DFT results

Within r2SCAN+rVV10, KBa2AsO (P4/mmm) is found to have an electron density-of-states effective mass of 0.29 mₑ, an electron effective density of states (Nc) at 300 K of 4e+18 cm⁻³, a gap to the next-higher conduction band of 0.51 eV, an effective mass of a hole (m*h) of 0.39 mₑ, a hole density-of-states effective mass of 0.57 mₑ and a VB effective density of states at 300 K of 1.1e+19 cm⁻³.

Within r2SCAN+rVV10, K4LaCe3S8 (#166) is found to have an electron density-of-states effective mass of 2.8 mₑ, an electron effective density of states (Nc) at 300 K of 1.1e+20 cm⁻³, an energy difference from the first conduction band to the next with the same spin of 0.00 eV, an energy distance to the bottom of the conduction band of opposite spin of 0.12 eV, a hole density-of-states effective mass of 24 mₑ and a VB effective density of states at 300 K of 2.9e+21 cm⁻³.

Within r²SCAN, Ba2PdIrO6 (#12) is found to have an electron density-of-states effective mass of 13 mₑ, an electron effective density of states (Nc) at 300 K of 1.2e+21 cm⁻³, an energy difference from the first conduction band to the next with the same spin of 0.43 eV, an effective mass of a hole (m*h) of 7.0 mₑ, a hole density-of-states effective mass of 11 mₑ and a VB effective density of states at 300 K of 9.4e+20 cm⁻³.

Within r²SCAN, Ta4Rh5Sb5 (#82) is found to have an electron density-of-states effective mass of 1.3 mₑ, an electron effective density of states (Nc) at 300 K of 3.9e+19 cm⁻³, a gap to the next-higher conduction band of 0.23 eV, an effective mass of a hole (m*h) of 1.4 mₑ, a hole density-of-states effective mass of 3.8 mₑ and a VB effective density of states at 300 K of 1.8e+20 cm⁻³.

Within r2SCAN+rVV10, Rb2PoI6 (#87) is found to have an electron density-of-states effective mass of 1.4 mₑ, an electron effective density of states (Nc) at 300 K of 4.2e+19 cm⁻³, a gap to the next-higher conduction band of 0.65 eV, an effective mass of a hole (m*h) of 1.3 mₑ, a hole density-of-states effective mass of 5.5 mₑ and a VB effective density of states at 300 K of 3.3e+20 cm⁻³.

Within r²SCAN, Na2CaAsF (#123) is found to have an electron density-of-states effective mass of 0.46 mₑ, an electron effective density of states (Nc) at 300 K of 7.9e+18 cm⁻³, a gap to the next-higher conduction band of 0.00 eV, an effective mass of a hole (m*h) of 0.47 mₑ, a hole density-of-states effective mass of 2.3 mₑ and a VB effective density of states at 300 K of 8.7e+19 cm⁻³.

Within r²SCAN, Gd2Zr2O7 (#12) is found to have an electron density-of-states effective mass of 0.59 mₑ, an electron effective density of states (Nc) at 300 K of 1.1e+19 cm⁻³, an energy difference from the first conduction band to the next with the same spin of 0.45 eV, an effective mass of a hole (m*h) of 2.6 mₑ, a hole density-of-states effective mass of 4.2 mₑ and a VB effective density of states at 300 K of 2.2e+20 cm⁻³.

BaZn3Sn4O12 (#204) was studied in r²SCAN, where its electron density-of-states effective mass equals 0.24 mₑ, its electron effective density of states (Nc) at 300 K equals 2.9e+18 cm⁻³, its gap to the next-higher conduction band equals 4.84 eV, its effective mass of a hole (m*h) equals 7.1 mₑ, its hole density-of-states effective mass equals 27 mₑ and its VB effective density of states at 300 K equals 3.6e+21 cm⁻³.

Ca2H3Cl (#164) was studied in r²SCAN, where its electron density-of-states effective mass equals 1.4 mₑ, its electron effective density of states (Nc) at 300 K equals 4.2e+19 cm⁻³, its gap to the next-higher conduction band equals 0.55 eV, its effective mass of a hole (m*h) equals 0.29 mₑ, its hole density-of-states effective mass equals 0.40 mₑ and its VB effective density of states at 300 K equals 6.3e+18 cm⁻³.

Within r²SCAN, La2GeS5 (P21/c) is found to have an electron density-of-states effective mass of 2.5 mₑ, an electron effective density of states (Nc) at 300 K of 9.8e+19 cm⁻³, a gap to the next-higher conduction band of 0.00 eV, an effective mass of a hole (m*h) of 1.1 mₑ, a hole density-of-states effective mass of 1.6 mₑ and a VB effective density of states at 300 K of 5e+19 cm⁻³.

Within r²SCAN, Zn2TeS (#115) is found to have an electron density-of-states effective mass of 0.17 mₑ, an electron effective density of states (Nc) at 300 K of 1.8e+18 cm⁻³, a gap to the next-higher conduction band of 1.59 eV, an effective mass of a hole (m*h) of 0.46 mₑ, a hole density-of-states effective mass of 1.4 mₑ and a VB effective density of states at 300 K of 4e+19 cm⁻³.

hexagonal GdCl3 was studied in r²SCAN, where its electron density-of-states effective mass equals 29 mₑ, its electron effective density of states (Nc) at 300 K equals 3.8e+21 cm⁻³, its energy difference from the first conduction band to the next with the same spin equals 0.00 eV, its energy distance to the bottom of the conduction band of opposite spin equals 1.06 eV, its effective mass of a hole (m*h) equals 2.7 mₑ and its hole density-of-states effective mass equals 5.3 mₑ.